Calculated properties

## a Si dangling bond (backed by three Si) near the interface of HfO2 on Si(001), 0.7 Å into the Si from interface 2, the lower (001) face of Si against HfO2, total charge 0, reaction: Si-H + NH3 → Si-NH2 + H2
r2SCAN meta-GGA results
remark: one path at one site in one model; an end point may not be fully relaxed; not checked against measurements
initial-state energy E_IS referenced to the isolated neutral passivated dangling bond and NH₃(g): -0.58 eV